Calculated properties

- bare Mo(110) versus bare amorphous HfO2, initial uptake of MoOCl4 with no inhibitor, 10 Pa precursor partial pressure: transition-state theory on optB88-vdW//r2SCAN+rVV10 (no better than guessing on published processes) (remark: r2SCAN+rVV10 missed its lab check on sticking probabilities; first steps on ideal surfaces, not a film's selectivity; one patch of a glass that a learned potential made; this approach missed its lab check on selectivity; uptake on Mo(110) may be too high; uptake on bare HfO2 may be too high) log10 of the uptake rate on Mo(110) over that on bare HfO2 (250 °C) 0.0, log10 of the uptake rate on Mo(110) over that on bare HfO2 (400 °C) 0.0, log10 of the uptake rate on Mo(110) over that on bare HfO2 (550 °C) 0.0